First-principles data

hydrogenated amorphous SiC with 42 atomic percent hydrogen (simulated as Si₄₀C₄₄H₆₀), reaction Si-Si + HCl → Si-Cl + H-Si of one molecule with one Si-Si bond, at one 2.39 Å bond picked as typical, with the attacked Si bonded to 2 C and 2 Si, and the leaving Si to 1 H, 2 C and 1 Si at angles of 98°, 116° and 116° to the bond
functional: rev-vdW-DF2 on r2SCAN+rVV10 geometries
remark: not checked against measurements; the glass is a bond-switching model
ΔE(free molecule + empty glass → pre-reaction complex): 0.30 eV

methyl-terminated OSG (SiCOH) with Me/Si ≈ 0.67 (Si₂₇C₁₈O₄₅H₅₄ cell), reaction Si-CH3 + H2S → Si-SH + CH4 of one molecule with one Si-CH3 bond, for one representative 1.84 Å Si–C bond, attacked Si coordinated by 3 O and 1 C, leaving C by 3 H and 1 Si, at 111°, 111° and 111° to the breaking bond
functional: r2SCAN on r2SCAN+rVV10 geometries
remark: not checked against measurements; the glass is a bond-switching model
ΔE(free molecule + empty glass → pre-reaction complex): 0.16 eV

hydrogenated amorphous silicon carbon nitride (SiCN:H) with 39 at.% H (model composition Si₃₆N₂₂C₂₈H₅₄), reaction Si-CH3 + CH3OH → Si-OCH3 + CH4 of one molecule with one Si-CH3 bond, for one representative 1.87 Å Si–C bond, attacked Si coordinated by 1 N and 3 C, leaving C by 3 H and 1 Si, at 111°, 111° and 112° to the breaking bond
functional: r2SCAN+rVV10
remark: not checked against measurements; the glass is a bond-switching model
ΔE(free molecule + empty glass → pre-reaction complex): -0.62 eV

methylated silica glass (SiCOH) with three Si atoms per methyl group (simulation cell Si₃₀C₁₀O₅₅H₃₀), reaction Si-O + HCl → Si-Cl + H-O of one molecule with one Si-O bond, for one 1.62 Å Si–O bond chosen for its low-energy transition state, attacked Si coordinated by 4 O, leaving O by 2 Si, Si–O–Si angle 122°
functional: r2SCAN on r2SCAN+rVV10 geometries
remark: not checked against measurements; the glass is a bond-switching model
ΔE(free molecule + empty glass → pre-reaction complex): -0.22 eV

phosphosilicate glass (PSG) with P:Si = 1:8 (Si₃₂P₄O₇₄ model), reaction P-O + H2O → P-OH + H-O of one molecule with one P-O bond, one site chosen for a low-lying TS, bond length 1.56 Å, attacked P neighbors: 4 O, leaving O neighbors: 1 P + 1 Si, P–O–Si angle: 153°
functional: rev-vdW-DF2 on r2SCAN+rVV10 geometries
remark: not checked against measurements; the glass is a bond-switching model
ΔE(free molecule + empty glass → pre-reaction complex): -0.38 eV

fluorinated silica glass (SiOF) at 7 at.% F (simulated as Si₃₆F₈O₆₈), reaction Si-O + H2 → Si-H + H-O of one molecule with one Si-O bond, one 1.62 Å Si-O bond singled out for a low TS, attacked Si center bearing 1 F and 3 O, outgoing O attached to 2 Si with its other bond 135° from the one that breaks
functional: r2SCAN on r2SCAN+rVV10 geometries
remark: not checked against measurements; the glass is a bond-switching model
ΔE(free molecule + empty glass → pre-reaction complex): -0.03 eV

Ta₂O₅ glass, reaction Ta-O + HF → Ta-F + H-O of one molecule with one Ta-O bond, for one 2.06 Å Ta–O bond chosen for its low-energy transition state, attacked Ta coordinated by 5 O, leaving O by 2 Ta, Ta–O–Ta angle 139°
functional: r2SCAN+rVV10
remark: not checked against measurements; a learned potential made the glass; other bonds change too; the search is unsure in glasses with a metal
ΔE(free molecule + empty glass → pre-reaction complex): -0.44 eV